Computed values

| crystal | symmetry | functional | remark | bulk modulus [GPa] |
|---|---|---|---|---|
| H6K2Zr | P-62m, no. 189 | WC | - | 38 |
| pyrite iridium oxide | - | PET-OMAD-S (machine-learned potential) | - | 314 |
| AlCaPtSr | R3m, no. 160 | SevenNet-l3i5 (machine-learned potential) | - | 20 |
| Au3Mn2 | I4/mmm, no. 139 | DFT (PBEsol) | not the ground state | 146 |
| Al3CuRu2 | P4/mmm, no. 123 | DFT (PBEsol) | - | 183 |
| PdTa | P4/mmm, no. 123 | hybrid DFT (HSE06) | - | 222 |
| Al4As2PSb | P-42m, no. 111 | DFT (PBEsol) | - | 70 |
| Cu3Ni4 | R3, no. 146 | DFT (PBEsol) | - | 203 |
| Ca2MgSbAs | Cmc21 | PET-OMat-S (machine-learned potential) | - | 38 |
| AgAuZn2Zr2 | P-6m2, no. 187 | SOGGA | - | 130 |
| Ba2RhNbO6 | Fm-3m | DFT (r2SCAN) | - | 176 |
| Al2Cs2SSb2 | C2/m, no. 12 | DFT (PBEsol) | - | 23 |
| AlC2Hf | P4/mmm, no. 123 | PET-MAD-S 1.6 (machine-learned potential) | - | 240 |
| CuNiP | F-43m, no. 216 | DFT (PBEsol) | - | 172 |
| TlK2InCl4 | P2/m | DFT (LDA) | - | 26 |
| YSAt | P21/m | DFT (LDA) | - | 20 |